compound  space group  system  functional  calculated electronic band gap [eV]
CsGeBr3  Pm-3m, No. 221  using the CsSnBr3 cell parameters  HSE  1.83